{"compound": "bare β-Ga2O3(010)", "system": "C atom (bonded to H, 2 C and Hf) of intact adsorbed HfCp(NMe2)3, coverage 0.73 per nm²", "method": "r2SCAN ΔSCF on r2SCAN+rVV10 geometries", "remark": "not checked against measurements; the surface is metastable, as it has a lower form; partly dissociated, with a bond stretched by over 18%; a bond of the surface opens", "C 1s XPS chemical shift vs. C bonded to H, 2 C and Hf in the free HfCp(NMe2)3 molecule [eV]": -0.59, "initial-state part of the C 1s shift (relative to C bonded to H, 2 C and Hf in gaseous HfCp(NMe2)3) [eV]": 0.29, "C 1s CLS, final-state (screening) term, relative to C bonded to H, 2 C and Hf in gaseous HfCp(NMe2)3 [eV]": -0.88}
{"compound": "(-111) face of monoclinic-phase ZrO2 hydroxylated to 2.3 terminal and 2.3 bridging OH nm⁻² with 2.3 coadsorbed H2O nm⁻²", "system": "C atom (in C2H6Ga; bonded to 3 H and Ga; one of 2 alike) of the adsorbed product of the step O-H* + GaMe3 → O-GaMe2* + CH4, areal coverage of 0.75 per square nanometer", "method": "PBEsol ΔSCF on r2SCAN+rVV10 geometries", "remark": "not checked against measurements; the product may have lower forms", "C 1s core-level shift relative to C bonded to 3 H and Ga in gas-phase GaMe3 [eV]": -1.37}
{"compound": "amorphous SiO2 with 4.1 OH per nm²", "system": "C atom (in a molecule with no bond to the surface; bonded to 3 H and C; one of 2 alike) of intact adsorbed HNEt2, coverage 0.69 per nm²", "method": "r2SCAN ΔSCF on r2SCAN+rVV10 geometries", "remark": "not checked against measurements; one small patch, and a learned potential made the glass; the surface is metastable, as it has a lower form; at best metastable, as a reacted form is lower", "core-level C 1s binding-energy shift (relative to C bonded to 3 H and C in gaseous HNEt2) [eV]": -0.46, "initial-state part of the C 1s shift (relative to C bonded to 3 H and C in gaseous HNEt2) [eV]": 0.41, "final-state (screening) part of the C 1s shift (relative to C bonded to 3 H and C in gaseous HNEt2) [eV]": -0.87}
{"compound": "clean MgO(100)", "system": "C atom (bonded to 3 H and C; one of 2 alike) of intact adsorbed iPrOH, areal coverage of 0.71 per square nanometer", "method": "PBEsol ΔSCF on r2SCAN+rVV10 geometries", "remark": "not checked against measurements", "C 1s CLS referenced to C bonded to 3 H and C in the free iPrOH molecule, mean of 2 such atoms [eV]": -0.89}
{"compound": "clean AlN(10-10)", "system": "C atom (in C10H24N3W; bonded to 3 H and C; one of 6 alike) of reacted W(NtBu)2(NMe2)2 (split into C10H24N3W (on Al and N) and C2H6N (on Al)), areal coverage of 0.59 per square nanometer", "method": "PBEsol ΔSCF on r2SCAN+rVV10 geometries", "remark": "not checked against measurements; other products may be lower", "core-level C 1s binding-energy shift (relative to C bonded to 3 H and C in gaseous W(NtBu)2(NMe2)2) [eV]": 0.14}
{"compound": "hydroxylated wurtzite ZnO(0001), with 5.6 bridging OH per nm²", "system": "C atom (bonded to 3 H and N; one of 2 alike) of intact adsorbed HNMe2, coverage 0.92 per nm²", "method": "r2SCAN ΔSCF on r2SCAN+rVV10 geometries", "remark": "not checked against measurements; the slab has an unscreened polarization field; a bond of the surface opens", "C 1s CLS referenced to C bonded to 3 H and N in free HNMe2 molecule [eV]": -1.63, "initial-state part of the C 1s shift (relative to C bonded to 3 H and N in gaseous HNMe2) [eV]": 0.00, "final-state (screening) part of the C 1s shift (relative to C bonded to 3 H and N in gaseous HNMe2) [eV]": -1.63}
{"compound": "amorphous Al2O3 with 7.2 OH per nm²", "system": "C atom (bonded to H and 2 C) of intact adsorbed 2,2,6,6-tetramethyl-3,5-heptanedione (enol), coverage 0.45 per nm²", "method": "r2SCAN ΔSCF on r2SCAN+rVV10 geometries", "remark": "not checked against measurements; one small patch, and a learned potential made the glass; the surface is metastable, as it has a lower form", "core-level C 1s binding-energy shift (relative to C bonded to H and 2 C in gaseous Hthd) [eV]": 0.33, "initial-state part of the C 1s shift (relative to C bonded to H and 2 C in gaseous Hthd) [eV]": 1.03, "final-state (screening) part of the C 1s shift (relative to C bonded to H and 2 C in gaseous Hthd) [eV]": -0.70}
{"compound": "clean monoclinic HfO2(-111) surface", "system": "C atom (bonded to 3 C and Pt) of intact adsorbed Pt(MeCp)Me3, areal coverage of 0.76 per square nanometer", "method": "HSE06 ΔSCF on r2SCAN+rVV10 geometries", "remark": "not checked against measurements", "core-level C 1s binding-energy shift (relative to C bonded to 3 C and Pt in gaseous Pt(MeCp)Me3) [eV]": -0.02}
{"compound": "hydroxylated (0001) surface of hexagonal La2O3 with 10.0 OH groups per nm²", "system": "C atom (in C9H24HfN3; bonded to 2 H, N and C; one of 3 alike) of the adsorbed product of the step O-H* + Hf(NEtMe)4 → O-Hf(NEtMe)3* + HNEtMe, areal coverage of 0.83 per square nanometer", "method": "PBEsol ΔSCF on r2SCAN+rVV10 geometries", "remark": "not checked against measurements; one of several forms of this termination; the surface is metastable, as it has a lower form; the product may have lower forms; a little less sure, as it converged slowly", "C 1s BE shift from C with 2 H, N and C as bonded neighbors in TEMAH vapor [eV]": -1.47}
{"compound": "pristine (0001) facet of β-phase Si3N4", "system": "C atom (bonded to 3 H and N; C-N 1.50 Å; one of 3 alike) of intact adsorbed Hf(NEtMe)4, areal coverage of 0.67 per square nanometer", "method": "r2SCAN ΔSCF on r2SCAN+rVV10 geometries", "remark": "not checked against measurements; the surface is metastable, as it has a lower form; partly dissociated, with a bond stretched by over 18%", "core-level C 1s binding-energy shift relative to C bonded to 3 H and N in gaseous Hf(NEtMe)4, a mean over 4 such atoms [eV]": 0.37, "ΔE_IS(C 1s) relative to C bonded to 3 H and N in gaseous Hf(NEtMe)4, averaged over 4 such atoms [eV]": 1.45, "screening contribution to the C 1s CLS relative to gas-phase TEMAHf (C bonded to 3 H and N, averaged over 4 such atoms) [eV]": -1.08}
{"compound": "gaseous cyclopentadiene (CpH)", "system": "C atom (bonded to H and 2 C; C-C 1.35 to 1.46 Å; one of 2 alike), isolated molecular species", "method": "CCSD(T) with a fixed core hole on r2SCAN+rVV10 geometries", "ΔBE(C 1s) vs. gas-phase CH4 (reference C bonded to 4 H) [eV]": -0.44}
{"compound": "clean Co(0001) surface", "system": "C atom (in C2H5; bonded to 3 H and C, and to Co of the surface) of the adsorbed product of the step ZnEt2 → ZnEt* + Et*, areal coverage of 1.19 per square nanometer", "method": "PBEsol ΔSCF on r2SCAN+rVV10 geometries", "remark": "not checked against measurements; the product may have lower forms", "C 1s core-level shift vs. C bonded to 3 H and C in gaseous DEZ (adsorbate-free surface work function added) [eV]": -0.71}
{"compound": "bare Cu(100)", "system": "C atom (in C6H5CoO; bonded to O and Co, and to 2 Cu of the surface) of the adsorbed product of the step CoCp(CO)2 → Co(C5H5)(CO)* + CO*, coverage 0.99 per nm²", "method": "RPBE ΔSCF on r2SCAN+rVV10 geometries", "remark": "not checked against measurements; the product may have lower forms", "vacuum-referenced C 1s binding-energy shift ΔE_b (adsorbate-free work function φ added) from C attached to O and Co in gaseous (η⁵-C₅H₅)Co(CO)₂ [eV]": -2.63}
{"compound": "clean Ir(111) surface", "system": "C atom (bonded to 3 H and C; one of 3 alike) of intact adsorbed tBuNH2, areal coverage of 0.98 per square nanometer", "method": "RPBE ΔSCF on r2SCAN+rVV10 geometries", "remark": "not checked against measurements", "core-level C 1s binding-energy shift (relative to C bonded to 3 H and C in gaseous tBuNH2, after adding the adsorbate-free surface's work function) [eV]": -0.57}
{"compound": "SiO2 on 4H-SiC(1-100)", "system": "C atom (bonded to 3 Si at 1.78 to 1.79 Å; 3.4 Å from the defect's centre; 1.2 Å into the 4H-SiC from the interface) at interstitial C (charge -1; spin moment 1 μB; 1.2 Å into the amorphous SiO2 from the interface) in a stack", "method": "PBEsol ΔSCF on HSE06 geometries", "remark": "atoms' shifts narrowly missed their lab check; one small model of the interface; the mean of any spin-split line", "C 1s BE shift (reference: mean peak position inside defect-free 4H-SiC) [eV]": -2.14}
{"compound": "4H-silicon carbide", "system": "N_C–Ge_Si, 4H polytype, charge +1, on the Si site with 4 C at 1.89 to 1.90 Å and the C site with 4 Si at 1.88 to 1.90 Å, atom: C with 3 Si at 1.88 to 1.90 Å and 1 Ge at 1.93 Å, 1.9 Å from the defect", "method": "r2SCAN ΔSCF", "remark": "such values missed their lab check", "C 1s core-level shift relative to the same site in the perfect crystal [eV]": 0.59, "C 1s XPS chemical shift vs. the mean of all carbon sites in the defect-free crystal [eV]": 0.61, "initial-state contribution to the C 1s core-level shift relative to the same site in the perfect crystal [eV]": 0.67, "ΔE_B(C 1s) due to final-state effects (vs. the same site in the pristine host) [eV]": -0.08}
{"compound": "clean Al(111) surface", "system": "C atom (in C5H5Co; bonded to H, 2 C and Co; one of 5 alike) of the adsorbed product of the step CoCp2 → Co(C5H5)* + C5H5*, areal coverage of 0.91 per square nanometer", "method": "r2SCAN ΔSCF on r2SCAN+rVV10 geometries", "remark": "not checked against measurements; the product may have lower forms", "E_B(C 1s) + Φ(adsorbate-free surface) − E_B(C 1s of C bonded to 4 H in gas-phase CH4) [eV]": -2.05, "C 1s binding-energy shift excluding final-state relaxation, with the pre-adsorption surface work function added (reference: C bonded to 4 H in gas-phase CH4) [eV]": 1.79, "final-state (FS) term of the C 1s CLS (ref. C bound to 4 H in CH4 gas, adsorbate-free surface WF added) [eV]": -3.84}
{"compound": "fully oxygen-covered TiN(111), with the O adatoms extending the N sublattice and a third of them carrying H", "system": "C atom (in CHF2; bonded to H and 2 F, and to O of the surface) of reacted CF2 (turned into CHF2 (with H from the slab, on O)), areal coverage of 1.08 per square nanometer", "method": "PBEsol ΔSCF on r2SCAN+rVV10 geometries", "remark": "not checked against measurements; an idealized termination; other products may be lower", "E_B(C 1s) + Φ(adsorbate-free surface) − E_B(C 1s of C bonded to 2 F in gas-phase CF2) [eV]": -3.40}
{"compound": "Si(100)-(2×1), with one F on each dimer atom", "system": "C atom (bonded to H, 2 C and Hf; one of 5 alike) of intact adsorbed HfCp(NMe2)3, coverage 0.85 per nm²", "method": "HSE06 ΔSCF on r2SCAN+rVV10 geometries", "remark": "not checked against measurements; partly dissociated, with a bond stretched by over 18%; at best metastable, as a reacted form is lower", "C 1s XPS chemical shift vs. C bonded to H, 2 C and Hf in the free HfCp(NMe2)3 molecule [eV]": 0.64}
{"compound": "hydroxylated anatase TiO2(001), with 4.7 terminal OH per nm²", "system": "C atom (in C6H16N2Ti; bonded to 3 H and N; 2.3 Å above the adsorbate-free surface's top heavy atom) of the adsorbed product of the step O-H* + O-Ti(NEtMe)3* → (O)2Ti(NEtMe)2* + HNEtMe (earlier: Ti(NEtMe)4 binds at O-H and loses NEtMe as HNEtMe), coverage 0.78 per nm²", "method": "r2SCAN ΔSCF on r2SCAN+rVV10 geometries", "remark": "not checked against measurements; the real surface's full reconstruction is left out; the product may have lower forms", "core-level C 1s binding-energy shift (relative to C bonded to 3 H and N in gaseous Ti(NEtMe)4, a mean over 4 such atoms) [eV]": 0.31, "initial-state part of the C 1s shift (relative to C bonded to 3 H and N in gaseous Ti(NEtMe)4, a mean over 4 such atoms) [eV]": 1.19, "final-state (screening) part of the C 1s shift (relative to C bonded to 3 H and N in gaseous Ti(NEtMe)4, a mean over 4 such atoms) [eV]": -0.88}
{"compound": "Ru(0001), with a quarter layer of O in hcp hollows (2×2)", "system": "C atom (in C6H5S; bonded to H and 2 C, and to O of the surface) of reacted PhSH (split into C6H5S (on O and Ru) and H (on Ru)), coverage 0.99 per nm²", "method": "RPBE ΔSCF on r2SCAN+rVV10 geometries", "remark": "not checked against measurements; other products may be lower", "core-level C 1s binding-energy shift (relative to C bonded to H and 2 C in gaseous PhSH, C-C 1.39 to 1.40 Å, after adding the adsorbate-free surface's work function) [eV]": 0.47}
{"compound": "zinc-blende GaAs", "space_group": "F-43m", "system": "C on As's site next to Ga on As's site, charge -1, atom: C with 4 Ga at 2.00 to 2.07 Å, part of the defect", "method": "r2SCAN ΔSCF", "remark": "such values missed their lab check; one k-point can split like atoms by about 0.3 eV", "C 1s XPS chemical shift vs. C on the As site (q = -1) [eV]": 0.12, "initial-state contribution to the C 1s core-level shift relative to substitutional C on the As site in charge state -1 [eV]": 0.17, "core-hole screening contribution to the C 1s binding-energy shift with respect to substitutional C_As with charge -1 [eV]": -0.05}
{"compound": "clean Mo(110) surface", "system": "C atom (bonded to H, 2 C and Co, and to Mo of the surface; one of 2 alike) of intact adsorbed CoCp2, areal coverage of 0.89 per square nanometer", "method": "RPBE ΔSCF on r2SCAN+rVV10 geometries", "remark": "not checked against measurements; partly dissociated, with a bond stretched by over 18%", "E_B(C 1s) + Φ(adsorbate-free surface) − E_B(C 1s of C bonded to 4 H in gas-phase CH4) [eV]": -2.10}
{"compound": "clean W(110) surface", "system": "C atom (bonded to 3 H and Ga, and to W of the surface; one of 2 alike) of intact adsorbed GaMe3, areal coverage of 0.88 per square nanometer", "method": "RPBE ΔSCF on r2SCAN+rVV10 geometries", "remark": "not checked against measurements; at best metastable, as a reacted form is lower", "ΔBE(C 1s) vs. C bonded to 3 H and Ga in GaMe3(g) (adsorbate-free surface work function added) [eV]": -1.42}
{"compound": "gaseous cyclohexene", "system": "C atom (bonded to 2 H and 2 C; C-C 1.53 Å; one of 2 alike), isolated molecular species", "method": "CCSD(T) with a fixed core hole on r2SCAN+rVV10 geometries", "ΔBE(C 1s) vs. gas-phase CH4 (reference C bonded to 4 H) [eV]": -0.42}